{"compound": "Sr3PbS4", "space_group": "Pm-3m", "method": "hybrid DFT (HSE06)", "theoretical band gap [eV]": 1.95}
{"compound": "CaBiSbO₆", "space_group": "P312", "method": "hybrid DFT (HSE06)", "theoretical band gap [eV]": 3.25}